Compound; Space group; Theory; Remark; Conduction-band effective mass [m0]
SrAu2SnSe4; I222; PBEsol; doubtful; 0.37